Calculations on Zr4AgAu3Zn8 (Imm2, orthorhombic) with r2SCAN+rVV10+SOC (remark: doubtful: it includes the strain energy of another functional's geometry) yield a formation energy of -0.38 eV per atom.
Calculations on a neutral Pd vacancy (12-fold site) in ScPd5Si (P4/mmm) (28-atom cell, from the pure elements) with r2SCAN yield a formation energy of 1.99 eV.